DFT results

Task: estimate the ωB97M-V/SMD//B3LYP-D4 result for the aqueous cleavage of the Ge-Ge bond of GeH2(GeH3)-GeH3 (a cluster model of germanium) by F⁻ (no further explicit waters, etchant at 1 mol/L, direct path with no adduct) (remark: this method missed its lab check; no saddle was found, so a constrained structure stands in for it; with so few waters the separated reactants lie too high, so the etchant seems too reactive).
Answer: electronic energy of the transition state relative to the separated reactants (Ge-F forms and Ge-Ge breaks) 45.2 kJ/mol